Calculated properties

When the gas-phase reaction SiMe3(SiMe3) → SiMe3 + SiMe3 is calculated with a collision-limit estimate on ωB97M-V//PBE0-D3(BJ) (remark: not checked against measurements), the upper limit of log10 k∞ (k∞ in s⁻¹) at 200 °C is -17.9, the upper limit of log10 k∞ (k∞ in s⁻¹) at 300 °C is -11.4 and the upper limit of log10 k∞ (k∞ in s⁻¹) at 400 °C is -6.8.
We ran PBEsol ΔSCF on r2SCAN+rVV10 geometries on a C atom (bonded to 3 H and C; one of 2 alike) of gaseous acetone (isolated, in vacuum) and found that its C 1s ionization potential (IP, relative to vacuum, aligned to one experimental line) is 291.13 eV and its C 1s binding energy shift relative to C bonded to 4 H in gas-phase CH4 is 0.29 eV.
We ran RPBE on rescaled r2SCAN geometries on interstitial N in titanium aluminide (space group P4/mmm, #123) (P_NH3 = P_H2 = 1 bar, solid solution only, compounds not considered) (remark: not checked against measurements; run without spin, though r2SCAN would give the crystal moments; beyond the dilute limit, so only a formal value) and found that its log₁₀ solubility of N (N/host atomic ratio) at 100 °C is 16.8, its log₁₀ solubility of N (N/host atomic ratio) at 400 °C is 9.7 and its log₁₀ solubility of N (N/host atomic ratio) at 800 °C is 6.6.
When the etch step *Ni + *OH + HCl(g) → *Ni-Cl + H2O(g) (HCl turning OH into H2O; once the site has reacted with 1 HCl) on clean NiO(100) slab (1.38 nm² surface cell) is calculated with r2SCAN+rVV10 (remark: no Hubbard U), the Bader charge of the reacting O atom at the transition state is -1.28 e, the Bader charge of the reacting Cl atom at the transition state is -0.54 e and the Bader charge of the reacting H atom at the transition state is 0.48 e.
We ran optB88-vdW//rev-vdW-DF2 on Mo(NH2)F6(ad) → Mo(NH)F6(ad) + H(ad) on β-Mo2N(001) (Mo/N-terminated) (remark: the same calculation in rev-vdW-DF2 missed its lab check) and found that its forward activation barrier from the adsorbed reactant is 1.28 eV.
When the electron-induced loss of a singly charged chlorine cation from gas-phase HfCl(OH)2 leaving neutral Hf(OH)2 and 2 free electrons is calculated with CCSD(T)//ωB97X-D3(BJ) (remark: not checked against measurements), the thermodynamic threshold (T = 0 K) is 17.88 eV.
When the band of the Mo-O stretch of O bonded to Al and Mo (mixed with the bend of OH bonded to Mo; one mode per cell) at the reacting site after the step O-MoF5* + H2O → O-MoF4(OH)* + HF (earlier: MoF6 binds at O-H and loses F as HF) on hydroxylated α-Al2O3(0001) (15.3 bridging OH/nm²) (cell area 1.4 nm²) is calculated with GGA-PBEsol (remark: such values missed their lab check in r2SCAN+rVV10; the product may have lower forms), the harmonic normal-mode frequency is 871 cm⁻¹.
We ran HSE06 ΔSCF on r2SCAN geometries on a vacancy of O in MgO (space group Fm-3m) (charge 0, atom: O with 6 Mg at 2.10 to 2.11 Å, 3.0 Å from the defect) (remark: such values missed their lab check) and found that its ΔBE(O 1s) vs. defect-free bulk is -0.11 eV.
When a Zn atom (bonded to 4 O; 3.52 Å from the defect) at interstitial H (charge -1; as a hydroxyl; nearest metals Zn at 2.5 Å, Zn at 2.6 Å, Ga at 2.9 Å, In at 3.4 Å and Ga at 3.5 Å) in amorphous In-Ga-Zn oxide (In:Ga:Zn = 1:1:2) is calculated with HSE06 on r2SCAN geometries (remark: such values missed their lab check; a learned potential made the glass; metals trap two of the electrons, and in HSE06 such forms are almost never as stable as charge +1), the ⁶⁷Zn quadrupolar coupling constant C_Q is -14.5 MHz.
We ran r2SCAN on r2SCAN+rVV10 geometries on reacted SiCl4 (split into Cl2Si (on Co) and 2 × Cl (on Co)) on uncovered (0001) face of cobalt (surface coverage 1.19 nm⁻²) (remark: other products may be lower) and found that its Φ (with adsorbate) is 5.14 eV.
We ran transition-state theory on r2SCAN+rVV10 (no better than guessing on published processes) on the initial uptake of HfCl4 after the inhibitor dichlorodimethylsilane (100 Pa; a layer with a one-molecule gap in each cell wherever it stays) on clean W(110) vs. a-Si3N4, σ(NH2) = 4.3 nm⁻², σ(NH) = 4.3 nm⁻² (precursor supplied at 10 Pa) (remark: this method missed its lab check on sticking probabilities; first steps on ideal surfaces, not a film's selectivity; one patch of a glass that a learned potential made; the slab has a lower form; this approach missed its lab check on selectivity; uptake on Si3N4 is rough; uptake on W(110) may be too high) and found that its log10 of the uptake selectivity for W(110) over Si3N4 (ratio of rates) at 150 °C is 0.0 and its log10 of the uptake selectivity for W(110) over Si3N4 (ratio of rates) at 350 °C is 1.6.
We ran HSE on the vacancy-vacancy pair (V_{Ga}–V_{N}) in hexagonal gallium nitride (charge -1, spin 1/2, about C1 symmetry, nucleus: Ga with 4 N at 1.92 to 1.96 Å, 1.92 Å from the atom with the most spin, the higher in isotropic coupling's size of 2 such) and found that its ⁶⁹Ga quadrupolar coupling constant CQ is 11.8 MHz, its EFG asymmetry parameter η is 0.36, its atomic spin population (Voronoi partitioning) is -0.004 electrons, its atomic s spin population ρs (PAW sphere) is -0.006 electrons, its PAW-sphere p spin population of the atom is -0.011 electrons and its d contribution to the site's PAW-sphere spin magnetisation is 0.009 electrons.
When the silicon nitride wet-etch step in which water, aided by H3PO4, cleaves the Si-N bond of the model cluster Si(NHSiH3)(OH)2-NHSiH3 in aqueous solution (with 3 extra explicit water molecules and 1 M etchant, via an associative route) is calculated with PBE0-D3(BJ)/SMD//B3LYP-D4 (remark: this method missed its lab check; ωB97M-V's Si-N barriers are far below those from measured etch rates), the largest free energy barrier at 25 °C measured from the reactants or any preceding on- or off-pathway minimum is 51.5 kJ/mol and the log₁₀(k_TST/s⁻¹) per bond (25 °C, [etchant] = 1 M) is 3.8.
When the reaction CH3* + H* → CH4(g) (recombinative desorption) at the two atoms of the upper terrace's last dimer (Si-CH3 and Ge-H) on otherwise clean silicon (001) surface with (2×1) terraces separated by rebonded SB steps (4.73 nm² surface cell) is calculated with rev-vdW-DF2//r2SCAN+rVV10 (remark: not checked against measurements; a structure isn't fully relaxed; its electronic state is in doubt; the steps were kept buckled, though a level form with spins is lower in some methods), the reaction energy, final state = products on the surface before desorption is 1.09 eV.
We ran unimolecular rate theory on ωB97M-V//PBE0-D3(BJ) on gaseous Al(CH3)Cl2 (at 10 Pa with 100 Pa N2 as the bath gas) (remark: this method missed its lab check on main-group rates) and found that its lg(k_upper / s⁻¹) at 100 °C, one-step unimolecular decomposition, sum over channels is -32.2, its lg(k_upper / s⁻¹) at 200 °C, one-step unimolecular decomposition, sum over channels is -21.7, its lg(k_upper / s⁻¹) at 300 °C, one-step unimolecular decomposition, sum over channels is -15.0, its lg(k_upper / s⁻¹) at 400 °C, one-step unimolecular decomposition, sum over channels is -10.4 and its lower bound on the temperature at which the total one-step unimolecular decomposition rate reaches 0.01 s⁻¹ is 755 °C.
We ran optB88-vdW//rev-vdW-DF2 on CH3C(CH3)O on the Si/Ti-terminated C54 TiSi2(131) surface (a < b < c setting) (remark: the same calculation in rev-vdW-DF2 missed its lab check) and found that its adsorption energy E_ads (negative = bound) is -2.10 eV and its energy of formation from CH4(g), H2O(g) and H2(g) is 0.71 eV.
When an isolated neutral N–Pd atom pair (lowest electronic state found, unrestricted calculation) is calculated with scalar-relativistic r2SCAN, the 2M_S at R = 1.1 Å is 3, the 2M_S at R = 1.2 Å is 3, the 2M_S at R = 1.3 Å is 3, the 2M_S at R = 1.4 Å is 3, the 2M_S at R = 1.5 Å is 3 and the 2M_S at R = 1.6 Å is 3.
When the reaction N-H* + Mo(NMe2)4 → N-Mo(NMe2)3* + HNMe2 (Mo(NMe2)4 = tetrakis(dimethylamido)molybdenum) at a full inhibitor layer of acetylacetone (enol) (bound by Hacac + NH2* → C5H7O2* + NH3; 3.4 per nm²), less one molecule per cell, on a-Si3N4 with 4.3 NH2/nm² and 4.3 NH/nm² (1.16 nm² supercell) is calculated with HSE06-D3(BJ)//r2SCAN+rVV10 (remark: not checked against measurements; its edge-sharing tetrahedra may be unusually reactive; its electronic state is in doubt; one patch of a glass that a learned potential made; the slab has a lower form), the reaction energy with the products still adsorbed, referenced to the separated reactants is 1.69 eV.
We ran LC-ωPBE-D3(BJ)/SMD//B3LYP-D4 with no outer waters on the aqueous conversion of [Zn(NO3)2(H2O)4] (octahedral, singlet, ligand bound by 2 O) to [Zn(NO3)2(H2O)2] (octahedral, singlet, ligand bound by 4 O) (balanced by liquid water; ligand, in any protonation state: nitrate) (remark: not checked against measurements) and found that its standard-state Gibbs free energy change (25 °C) is -8.9 kJ/mol.
We ran r2SCAN+rVV10 on wurtzite-type Zn0.67Mg0.33O containing 4.17 at.% substitutional sulfur on an anion basis (fully relaxed, single Zn32Mg16O46S2 SQS) and found that its ECN of S is 4.0 and its mean interatomic distance from S to its bonded neighbors is 2.252 angstrom.
We ran binary-encounter-Bethe (BEB) theory on Hartree-Fock orbitals with an ωB97M-V threshold on gaseous Si(allyl)F3 (name: (allyl)trifluorosilane) (remark: not checked against measurements) and found that its Maxwellian EII rate coefficient at kT_e = 2 eV is 1.4e-16 m³/s, its Maxwellian EII rate coefficient at kT_e = 3 eV is 1.3e-15 m³/s, its Maxwellian EII rate coefficient at kT_e = 5 eV is 9.4e-15 m³/s and its Maxwellian EII rate coefficient at kT_e = 10 eV is 5.9e-14 m³/s.
We ran ωB97X-D3(BJ) on gaseous NbO(OH)⁻ (quartet, anion of: hydroxooxoniobium) (remark: a ground state's spin is unsure) and found that its shortest Nb–O bond length (central atom to ligand) is 1.739 angstrom, its largest Nb–O separation between centre and ligand is 2.017 angstrom and its O-Nb-O bond angle is 133 °.
When Pca2₁ Hf0.5Zr0.5O2 with 3.12% Ca on cation sites, compensated by vacancies on 1.56% of O sites ((001) film, -2% biaxial strain, one Zr16Hf15CaO63 SQS) is calculated with r2SCAN+rVV10 (remark: not checked against measurements), the mean static dielectric constant at fixed strain is 21.7, the out-of-plane static dielectric constant at fixed strain is 24.3, the average ion-clamped dielectric constant ε∞ is 4.85, the low-frequency dielectric constant along [100], the long axis, at constant strain is 18.7, the static dielectric constant along b at fixed strain is 22.0 and the ε33^S (static, polar axis c) is 24.3.
When an O atom (neighbours Ga at 1.91 Å (which has 5 O), In at 2.23 Å (6 O), In at 2.47 Å (6 O), In at 2.50 Å (6 O), In at 2.52 Å (5 O); 2.79 Å from the defect) at interstitial H (charge -1; as H on metal; nearest metals In at 1.8 Å, In at 2.2 Å, Ga at 2.3 Å, In at 2.6 Å and Ga at 3.5 Å) in In-Ga-O in the amorphous phase (In:Ga at. ratio 2:1) is calculated with r²SCAN (remark: such values missed their lab check; a learned potential made the glass; usually not the lowest form at this charge), the C_Q(¹⁷O) is -3.24 MHz and the EFG asymmetry parameter η is 0.87.